WNbRuNi [P-1] by DFT-r2SCAN (remark: doubtful: the average over energy may be far from the value at the Fermi level itself, and can even change the other way) => density of states within about 0.4 eV of the Fermi level 0.718 states/eV per atom